First-principles data

monoclinic Pd(NO3)2·2H2O (space group P21/c, no. 14) / r²SCAN+rVV10 / elastic constant (C11) 43.6 GPa / elastic constant (C12) 15.8 GPa / elastic constant (C13) 23.2 GPa / elastic constant (C22) 49.3 GPa / elastic constant (C23) 23.3 GPa / elastic constant (C33) 54.5 GPa